First-principles data

At the r²SCAN level, a V_As centre in the near-interface region of Al$_2$O$_3$ on cation-terminated In$_{0.5}$Ga$_{0.5}$As(001) (In$_{0.5}$Ga$_{0.5}$As side, 4.9 Å from interface 1, i.e. the upper (001) face of In$_{0.5}$Ga$_{0.5}$As with cation termination meeting Al$_2$O$_3$) (remark: one site in one model; one charge is only metastable; the same calculation in HSE06 missed its lab check) shows a +3/+2 CTL relative to the In$_{0.5}$Ga$_{0.5}$As VBM of -0.25 eV.